DFT results

orthorhombic Na₃PSe₄ [Pmn2₁]; PET-MAD-S 1.6 (machine-learned potential); polycrystalline shear modulus in the Voigt-Reuss-Hill approximation 4.48 GPa; aggregate Young's modulus Y (VRH) 12.57 GPa; Poisson's ratio (Voigt–Reuss–Hill average) 0.403; longitudinal sound speed in the polycrystalline material 3.090 km/s; S-wave velocity of the polycrystalline material 1.243 km/s; θD from elastic constants 135.2 K
Mo4ZnInC2 [P-6m2]; DFT-PBEsol (remark: without LO-TO splitting); top zone-centre optical mode 625 cm⁻¹